1. tetragonal Bi2 Cu2 O2 S1 Se1 (space group P4mm): PBEsol+D3(BJ) (remark: without LO-TO splitting) highest zone-center phonon frequency 456 cm-1
2. tetragonal Rh1 Si1 Sr1 (space group P4/nmm): hybrid DFT (HSE06) (remark: without LO-TO splitting) highest zone-center phonon frequency 367 cm-1
3. TaNbN2 (space group Pmc21): DFT-PBEsol (remark: without LO-TO splitting) highest zone-center phonon frequency 629 cm-1
4. trigonal Pt3 Sc2 Zn1 (space group P-3m1): PET-OMat-S (machine-learned potential) (remark: without LO-TO splitting) highest zone-center phonon frequency 231 cm-1
5. orthorhombic Al1 P1 S4 (space group P222): rev-vdW-DF2 (remark: without LO-TO splitting) highest zone-center phonon frequency 574 cm-1
6. orthorhombic Bi4 Ga5 In1 N1 P1 (space group Pmm2): DFT-PBEsol (remark: without LO-TO splitting) highest zone-center phonon frequency 558 cm-1
7. rhombohedral Ca2 Mg1 Si3 (space group R-3m): PET-MAD-S 1.6 (machine-learned potential) (remark: without LO-TO splitting) highest zone-center phonon frequency 393 cm-1
8. SrIn2P2 (space group R-3m): DFT-PBEsol (remark: without LO-TO splitting) highest zone-center phonon frequency 272 cm-1
9. orthorhombic C1 Pb1 Si4 (space group Imm2): hybrid DFT (HSE06) (remark: without LO-TO splitting) highest zone-center phonon frequency 664 cm-1
10. trigonal ordered TiMoSe2.5Te1.5 (space group P3m1), +3% equibiaxial strain in (0001), other strain components zero: rVV10 (remark: without LO-TO splitting) highest zone-center phonon frequency 293 cm-1
11. monoclinic ordered CuGaTe1.5S0.5 (space group C2): DFT-PBEsol (remark: without LO-TO splitting) highest zone-center phonon frequency 304 cm-1
12. chalcopyrite CdSiAs2, biaxially strained by +2% in the (100) plane: PET-MAD-S 1.6 (machine-learned potential) (remark: without LO-TO splitting) highest zone-center phonon frequency 373 cm-1